Calculated properties

Formula, System, Functional, Remark, Result
Br/Cu(111) with 9.1 Br atoms nm⁻² adsorbed on the originally clean surface, 0.66 nm^2 surface supercell, r2SCAN+rVV10, "a rebuilt layer, which a real surface needn't reach", mean Bader charge before the modification (surface Cu bonded to 1 Br of the added atoms) -0.03 e; mean Bader charge after the modification (surface Cu bonded to 1 Br of the added atoms) 0.15 e; mean length of the intact back bonds to Cu before the modification (surface Cu bonded to 1 Br of the added atoms) 2.513 Å; mean length of the intact back bonds to Cu after the modification (surface Cu bonded to 1 Br of the added atoms) 2.513 Å
"anatase TiO2(101) following replacement of oxygen by chlorine on the bare surface, 1.7 O/nm² removed and 2 Cl added per O", 1.16 nm^2 surface supercell, r2SCAN+rVV10, -, mean Bader charge before the modification (surface Ti bonded to 1 Cl of the added atoms) 2.31 e; mean Bader charge after the modification (surface Ti bonded to 1 Cl of the added atoms) 2.30 e; mean length of the intact back bonds to O before the modification (surface Ti bonded to 1 Cl of the added atoms) 1.950 Å; mean length of the intact back bonds to O after the modification (surface Ti bonded to 1 Cl of the added atoms) 1.942 Å
"MgO(100), starting from the clean surface, with 2.8 O per nm² each exchanged for 2 Br", 1.41 nm^2 surface supercell, r2SCAN+rVV10, "a rebuilt layer, which a real surface needn't reach", mean Bader charge before the modification (surface Mg bonded to 1 Br of the added atoms) 1.74 e; mean Bader charge after the modification (surface Mg bonded to 1 Br of the added atoms) 1.73 e; mean length of the intact back bonds to O before the modification (surface Mg bonded to 1 Br of the added atoms) 2.095 Å; mean length of the intact back bonds to O after the modification (surface Mg bonded to 1 Br of the added atoms) 2.083 Å
"bare TiN(100) following bromine adsorption, 8.4 × 10¹⁴ cm⁻² Br added", 0.71 nm^2 surface supercell, r2SCAN+rVV10, -, mean Bader charge before the modification (surface Ti bonded to 1 Br of the added atoms) 1.84 e; mean Bader charge after the modification (surface Ti bonded to 1 Br of the added atoms) 1.96 e; mean length of the intact back bonds to N before the modification (surface Ti bonded to 1 Br of the added atoms) 2.092 Å; mean length of the intact back bonds to N after the modification (surface Ti bonded to 1 Br of the added atoms) 2.150 Å
"initially bare amorphous Al2O3, after adsorbing 0.9 HF per nm²", 1.11 nm² cell, r2SCAN+rVV10, "a rebuilt layer, which a real surface needn't reach; one patch of a glass that a learned potential made", mean Bader charge before the modification (surface O bonded to 1 H of the added atoms) -1.68 e; mean Bader charge after the modification (surface O bonded to 1 H of the added atoms) -1.48 e; mean length of the intact back bonds to Al before the modification (surface O bonded to 1 H of the added atoms) 1.719 Å; mean length of the intact back bonds to Al after the modification (surface O bonded to 1 H of the added atoms) 1.857 Å
"surface of amorphous InGaZnO4, initially clean, on which O atoms at an areal density of 6.0 nm⁻² have each been replaced with 2 Br", 1.16 nm^2 surface supercell, r2SCAN+rVV10, "a rebuilt layer, which a real surface needn't reach; one patch of a glass that a learned potential made", mean Bader charge before the modification (surface In bonded to 1 Br of the added atoms) 1.92 e; mean Bader charge after the modification (surface In bonded to 1 Br of the added atoms) 1.84 e; mean length of the intact back bonds to O before the modification (surface In bonded to 1 Br of the added atoms) 2.130 Å; mean length of the intact back bonds to O after the modification (surface In bonded to 1 Br of the added atoms) 2.114 Å
"Si0.5Ge0.5(100)-(2×1), with one H on each dimer atom, after adsorbing 2.4 HF per nm²", 1.23 nm^2 surface supercell, r2SCAN+rVV10, "a rebuilt layer, which a real surface needn't reach; one random arrangement of the alloy", mean Bader charge before the modification (lifted surface Si bonded to 3 F of the added atoms) 0.76 e; mean Bader charge after the modification (lifted surface Si bonded to 3 F of the added atoms) 2.56 e
"a rearranged form of bare β-Ga2O3(010), after adsorbing 7.3 HCl per nm²", 1.37 nm² cell, r2SCAN+rVV10, "a rebuilt layer, which a real surface needn't reach", mean Bader charge before the modification (surface O bonded to 1 H of the added atoms) -1.27 e; mean Bader charge after the modification (surface O bonded to 1 H of the added atoms) -1.29 e; mean length of the intact back bonds to Ga before the modification (surface O bonded to 1 H of the added atoms) 1.902 Å; mean length of the intact back bonds to Ga after the modification (surface O bonded to 1 H of the added atoms) 1.898 Å
"AlN(10-10), with one OH on each top Al and one H on each top N, after adsorbing 8.6 HF per nm²", 0.93 nm² cell, r2SCAN+rVV10, "a rebuilt layer, which a real surface needn't reach; the starting surface has a lower form", mean Bader charge before the modification (surface Al bonded to 1 F of the added atoms) 2.52 e; mean Bader charge after the modification (surface Al bonded to 1 F of the added atoms) 2.55 e; mean length of the intact back bonds to N before the modification (surface Al bonded to 1 F of the added atoms) 1.893 Å; mean length of the intact back bonds to N after the modification (surface Al bonded to 1 F of the added atoms) 1.951 Å
"HBr-adsorbed InP(110) (surface density 2.0 HBr nm⁻², no preadsorbed species)", 1.47 nm^2 surface supercell, r2SCAN+rVV10, -, mean Bader charge before the modification (surface In bonded to 1 Br of the added atoms) 0.87 e; mean Bader charge after the modification (surface In bonded to 1 Br of the added atoms) 1.09 e; mean length of the intact back bonds to P before the modification (surface In bonded to 1 Br of the added atoms) 2.512 Å; mean length of the intact back bonds to P after the modification (surface In bonded to 1 Br of the added atoms) 2.557 Å
O/Al(111) with 14.5 O atoms nm⁻² adsorbed on the originally clean surface, 0.83 nm^2 surface supercell, r2SCAN+rVV10, -, mean Bader charge before the modification (surface Al bonded to 3 O of the added atoms) 0.01 e; mean Bader charge after the modification (surface Al bonded to 3 O of the added atoms) 2.10 e; mean length of the intact back bonds to Al before the modification (surface Al bonded to 3 O of the added atoms) 2.833 Å; mean length of the intact back bonds to Al after the modification (surface Al bonded to 3 O of the added atoms) 2.846 Å
S/Ni(100) with 12.5 S atoms nm⁻² adsorbed on the originally clean surface, 0.96 nm^2 surface supercell, r2SCAN+rVV10, "a rebuilt layer, which a real surface needn't reach; this coverage is unstable against its neighbours, or a lower structure was missed", mean Bader charge before the modification (lifted surface Ni bonded to 4 S of the added atoms) -0.01 e; mean Bader charge after the modification (lifted surface Ni bonded to 4 S of the added atoms) 0.53 e; mean length of the intact back bonds to Ni before the modification (lifted surface Ni bonded to 4 S of the added atoms) 2.450 Å; mean length of the intact back bonds to Ni after the modification (lifted surface Ni bonded to 4 S of the added atoms) 2.710 Å
"bare RuAl(110) following nitrogen adsorption, 4.0 × 10¹⁴ cm⁻² N added", 1.00 nm^2 surface supercell, r2SCAN+rVV10, r2SCAN+rVV10's magnetism here may be an artefact, mean Bader charge before the modification (surface Ru bonded to 1 N of the added atoms) -1.83 e; mean Bader charge after the modification (surface Ru bonded to 1 N of the added atoms) -1.21 e; mean length of the intact back bonds to Al before the modification (surface Ru bonded to 1 N of the added atoms) 2.577 Å; mean length of the intact back bonds to Al after the modification (surface Ru bonded to 1 N of the added atoms) 2.615 Å
"initially bare Mo(100), after adsorbing 15.2 Cl per nm²", 0.79 nm² cell, r2SCAN+rVV10, "a rebuilt layer, which a real surface needn't reach; r2SCAN+rVV10's magnetism here may be an artefact", mean Bader charge before the modification (surface Mo bonded to 3 Cl of the added atoms) -0.10 e; mean Bader charge after the modification (surface Mo bonded to 3 Cl of the added atoms) 0.54 e; mean length of the intact back bonds to Mo before the modification (surface Mo bonded to 3 Cl of the added atoms) 2.704 Å; mean length of the intact back bonds to Mo after the modification (surface Mo bonded to 3 Cl of the added atoms) 2.816 Å
"initially bare wurtzite ZnO(10-10), after replacing 0.7 O per nm² by 2 Cl each", 1.34 nm² cell, r2SCAN+rVV10, -, mean Bader charge before the modification (surface Zn bonded to 1 Cl of the added atoms) 1.27 e; mean Bader charge after the modification (surface Zn bonded to 1 Cl of the added atoms) 1.27 e; mean length of the intact back bonds to O before the modification (surface Zn bonded to 1 Cl of the added atoms) 1.946 Å; mean length of the intact back bonds to O after the modification (surface Zn bonded to 1 Cl of the added atoms) 1.939 Å
initially clean m-HfO2(-111) after O → 2 Br exchange at 6.9 O sites per nm², 1.31 nm^2 surface supercell, r2SCAN+rVV10, "a rebuilt layer, which a real surface needn't reach", mean Bader charge before the modification (lifted surface Hf bonded to 5 Br of the added atoms) 2.69 e; mean Bader charge after the modification (lifted surface Hf bonded to 5 Br of the added atoms) 2.24 e